Computed values

Calculations on YAuSe2 in Ima2, No. 46 with r²SCAN yield an average Bader volume of Y of 15.4 Å³, an average Bader volume of Au of 23.3 Å³ and an average Bader volume of Se of 28.4 Å³. Calculations on CrMn6SnN2 in P4/mmm, No. 123 with r²SCAN yield a magnetic moment of 0.46 μB per atom. Calculations on TiC2N6H12F6 in C2/m, No. 12 with r²SCAN+rVV10 yield an energy above the ground-state hull of 2 meV atom⁻¹, a cohesive energy of 4.29 eV atom⁻¹ and a crystal density of 1.86 g/cm³. Calculations on CaMgGa in P-62m, No. 189 with r²SCAN yield a computed electronic band gap of 0.00 eV. With r²SCAN, we obtain for LiTaCl6 in P-31m, No. 162 a r2SCAN band gap without spin-orbit coupling of 2.90 eV. Calculations on Li2MnF4 in P4322 with r²SCAN+U yield a conduction-band effective mass of 0.65 m₀. Calculations on Rb2NiSb2 in Cmcm, No. 63 with r²SCAN + spin-orbit coupling yield a magnitude of the valence-band spin splitting of 0.00 meV, a linear-in-k valence-band spin-splitting parameter of 0.00 eV Å, a SOC-induced conduction-band spin splitting of 0.00 meV and a linear spin-splitting coefficient of the conduction band of 0.00 eV Å. Calculations on C6H4CdN6O8Pb2 in C2/c with r²SCAN+rVV10 yield an average Bader volume of Pb of 23.0 Å³, an average Bader volume of Cd of 15.2 Å³, an average Bader volume of C of 3.9 Å³, an average Bader volume of O of 14.7 Å³, an average Bader volume of N of 12.8 Å³ and an average Bader volume of H of 2.0 Å³. Calculations on Na3PaPu2N6 in C2/m, No. 12 with r²SCAN yield a conduction-band effective mass of 0.54 m₀. With r²SCAN, we obtain for AuInAl in P4/nmm a 5d orbital population per Au atom (occupied states) of 9.5, a mean energy of the filled gold 5d states measured from the Fermi level of -5.92 eV, a 5s orbital population per In atom (occupied states) of 1.1, a mean energy of the filled indium 5s states measured from the Fermi level of -5.90 eV, a 5p orbital population per In atom (occupied states) of 2.1 and a mean energy of the filled indium 5p states measured from the Fermi level of -3.61 eV. With r²SCAN, we obtain for NbFe2Ni9 in P4/mmm, No. 123 an average Bader volume of Nb of 12.0 Å³, an average Bader volume of Fe of 10.2 Å³ and an average Bader volume of Ni of 11.4 Å³. With r²SCAN, we obtain for Zr2TiAl in Fm-3m, No. 225 an unscreened intraband plasma energy of 3.35 eV, a lowest plasmon energy of 8.01 eV, a solar-weighted absorptance of an optically thick sample of 47 %, a fraction of daylight transmitted by a 10-nm-thick film of 21 % and an average interband ε₂ between 800 and 2500 nm of 26. Calculations on Tl4Y3BiSe8 in R-3m, No. 166 with r²SCAN+rVV10 yield a shortest Y–Se distance of 2.87 Å, a shortest Bi–Se distance of 2.93 Å and a shortest Tl–Se distance of 3.24 Å. Calculations on SrAu2In in R-3m with r²SCAN yield a mean atomic volume of 25.4 Å^3/atom. With r²SCAN+rVV10, we obtain for NaAuNpSe3 in Cmcm, No. 63 an effective mass of holes in the a direction of 0.39 m₀, a hole eff. mass (c direction) of 1.6 m₀ and a m_h* along b of 38 m₀. With r²SCAN, we obtain for LiAgRhF6 in P-31c, No. 163 a shortest Rh–F distance of 1.94 Å, a shortest Li–F distance of 2.02 Å and a shortest Ag–F distance of 2.31 Å. With r²SCAN, we obtain for L12 Pt3Sn a Pt 5d PDOS at E_F (states/eV/Pt atom) of 0.38, a Sn 5s PDOS at E_F (states/eV/Sn atom) of 0.00 and a Sn 5p PDOS at E_F (states/eV/Sn atom) of 0.067. Calculations on RhPtZn2 in Fm-3m, No. 225 with r²SCAN yield an unscreened plasma frequency of 6.02 eV, an rms band velocity at the Fermi level of 7.97 ×10⁵ m/s and a ρλ of 12.1 ×10⁻¹⁶ Ω m². With r²SCAN, we obtain for La6Ni2Al in Immm an unscreened intraband plasma energy of 2.00 eV, a minimum unscreened plasma energy over polarizations of 1.82 eV, a lowest plasmon energy of 11.09 eV, a plasmonic FOM (−Re ε/Im ε) at 633 nm of 0.29, a solar-weighted absorptance of an optically thick sample of 37 % and a fraction of daylight transmitted by a 10-nm-thick film of 23 %. With r²SCAN, we obtain for Ca3MnN3 in Cmcm, No. 63 a magnetic moment of 0.00 μB per atom. Calculations on C19H16CrO3Si in P-1, No. 2 with r²SCAN+rVV10 yield an energy above the ground-state hull of 338 meV atom⁻¹, a cohesive energy of 5.15 eV atom⁻¹ and a crystal density of 1.46 g/cm³. With r²SCAN, we obtain for CeRh3B in Pm-3m a net magnetization of 0.027 T and a spin polarisation at the Fermi level of 87 %. With r²SCAN, we obtain for RhPdZnAl in P4mm, No. 99 an average Bader volume of Rh of 19.3 Å³, an average Bader volume of Pd of 18.7 Å³, an average Bader volume of Zn of 11.0 Å³ and an average Bader volume of Al of 5.4 Å³. With HSE, we obtain for In5SnSb3Te in P1, No. 1 a computed electronic band gap of 0.31 eV.